MgKRbF4 (space group I4mm) by GGA-PBEsol => magnitude ratio of negative to positive mode contributions to the CTE at 300 K (PBEsol) 0.0 %